Q: What does SCAN+rVV10 give for indium germanate [#227]?
A: The calculated smallest direct gap is 2.048 eV.
As measured, In2Ge2O7 (C2/m) has a band gap of 4.43 eV.

Q: What does r2SCAN+D3(BJ) give for krypton [#225]?
A: The calculated smallest direct gap is 8.046 eV.
When Kr (solid, Fm-3m) is measured, the band gap is 11.6 eV (single crystal).

Task: estimate the DD-r2SCANH result for SiAs2O7 [#176].
Answer: calculated smallest direct gap 7.377 eV

Task: estimate the TM result for BaSi4O9 [#188].
Answer: calculated smallest direct gap 4.538 eV